First-principles data

Q: What does PET-OMat-S (machine-learned potential) give for rhombohedral CoCaF6 (R-3m)?
A: The frequency of the lowest Γ-point optical mode (negative values denote imaginary frequencies) is -77.04 cm^-1.

Task: estimate the DFT-PBEsol result for trigonal ZrSiC2 (P3m1).
Answer: frequency of the lowest Γ-point optical mode (negative values denote imaginary frequencies) 166.4 cm^-1

Task: estimate the rVV10 result for monoclinic AlIn3S6 (Cm).
Answer: frequency of the lowest Γ-point optical mode (negative values denote imaginary frequencies) -42.52 cm^-1

Task: estimate the DFT (LDA) result for Tl2CdGeS4 (I-42m).
Answer: frequency of the lowest Γ-point optical mode (negative values denote imaginary frequencies) 27.52 cm^-1

Q: What does DFT-PBEsol give for hexagonal Nb4B2SnSe (P-6m2)?
A: The frequency of the lowest Γ-point optical mode (negative values denote imaginary frequencies) is 91.23 cm^-1.

Task: estimate the DFT-PBEsol result for tetragonal PdFeZr4 (P4/mmm).
Answer: frequency of the lowest Γ-point optical mode (negative values denote imaginary frequencies) 62.52 cm^-1

Q: What does MACE-MPA-0 (machine-learned potential) give for BaPdZn2 (R-3m)?
A: The frequency of the lowest Γ-point optical mode (negative values denote imaginary frequencies) is 28.19 cm^-1.

Task: estimate the DFT-r2SCAN result for cubic AlNaCs2F6 (Fm-3m) (+1% (001) biaxial strain).
Answer: frequency of the lowest Γ-point optical mode (negative values denote imaginary frequencies) 85.27 cm^-1

Task: estimate the DFT-r2SCAN result for YAlO3 (R-3c).
Answer: frequency of the lowest Γ-point optical mode (negative values denote imaginary frequencies) 33.21 cm^-1

Q: What does DFT (LDA) give for BaZrP2O8 (P-3m1)?
A: The frequency of the lowest Γ-point optical mode (negative values denote imaginary frequencies) is -45.20 cm^-1.

Q: What does DFT-r2SCAN give for Hg2Zn4S3Se3 (P3m1)?
A: The frequency of the lowest Γ-point optical mode (negative values denote imaginary frequencies) is 20.62 cm^-1.

Q: What does DFT-PBEsol give for Ta2O5 (Pmmn) (at 20 GPa)?
A: The frequency of the lowest Γ-point optical mode (negative values denote imaginary frequencies) is -119.0 cm^-1.

Task: estimate the DFT-r2SCAN result for CdHg3Te4 (I-42m) (at 2 GPa).
Answer: frequency of the lowest Γ-point optical mode (negative values denote imaginary frequencies) 10.16 cm^-1

Q: What does DFT-r2SCAN give for tetragonal ZnPdLa2As2O2 (P-4m2)?
A: The frequency of the lowest Γ-point optical mode (negative values denote imaginary frequencies) is 55.45 cm^-1.

Q: What does DFT-PBEsol give for L10 FePt (P4/mmm)?
A: The frequency of the lowest Γ-point optical mode (negative values denote imaginary frequencies) is 167.3 cm^-1.

Task: estimate the DFT-PBEsol result for orthorhombic AlSc3N4 (Cmmm).
Answer: frequency of the lowest Γ-point optical mode (negative values denote imaginary frequencies) 177.8 cm^-1, lattice thermal conductivity at 300 K, averaged over x, y and z 16.29 W/m·K and average lattice thermal conductivity of the isotopically pure crystal at 300 K 16.29 W/m·K

Task: estimate the r²SCAN+rVV10 result for PbO (Pnma) (-2% biaxial strain in the (100) plane).
Answer: frequency of the lowest Γ-point optical mode (negative values denote imaginary frequencies) 16.17 cm^-1

Q: What does PET-OMAD-S (machine-learned potential) give for Cu2ZnSnS4 (I-4) (+2.4% biaxial strain in the (001) plane)?
A: The frequency of the lowest Γ-point optical mode (negative values denote imaginary frequencies) is 73.66 cm^-1.

Q: What does DFT-r2SCAN give for monoclinic Zn3Mg3S2Se4 (Cm) (uniaxial strain ε = -1% along [010])?
A: The frequency of the lowest Γ-point optical mode (negative values denote imaginary frequencies) is 53.31 cm^-1.

Task: estimate the DFT-PBEsol result for tetragonal ZnPt2Cu (I-4m2).
Answer: frequency of the lowest Γ-point optical mode (negative values denote imaginary frequencies) 107.5 cm^-1, ab-plane electron-phonon resistivity at 300 K 14.82 μΩ·cm, phonon-induced electrical resistivity in the c direction at 300 K 13.05 μΩ·cm, e-ph coupling constant 0.304 and electronic MFP λe (T = 300 K) 7.898 nm

Task: estimate the DFT-PBEsol result for tetragonal FeLaSb2 (P4/nmm) (remark: not the ground state; doubtful).
Answer: frequency of the lowest Γ-point optical mode (negative values denote imaginary frequencies) 63.68 cm^-1

Q: What does rev-vdW-DF2 give for AlBN2 (Cm)?
A: The frequency of the lowest Γ-point optical mode (negative values denote imaginary frequencies) is 241.6 cm^-1, the lattice thermal conductivity at 300 K, averaged over x, y and z is 191.0 W/m·K and the average lattice thermal conductivity of the isotopically pure crystal at 300 K is 197.0 W/m·K.

Q: What does DFT-r2SCAN give for trigonal Al3BN3P (P3m1)?
A: The frequency of the lowest Γ-point optical mode (negative values denote imaginary frequencies) is 145.3 cm^-1, the lattice thermal conductivity at 300 K, averaged over x, y and z is 213.3 W/m·K, the lattice thermal conductivity perpendicular to the c axis at 300 K is 249.6 W/m·K, the lattice thermal conductivity κL along c at 300 K is 140.8 W/m·K and the average lattice thermal conductivity of the isotopically pure crystal at 300 K is 216.1 W/m·K.

Task: estimate the DFT-r2SCAN result for orthorhombic Pt5Mg (Cmmm) (uniaxial strain ε = +0.75% along [100]).
Answer: frequency of the lowest Γ-point optical mode (negative values denote imaginary frequencies) 88.15 cm^-1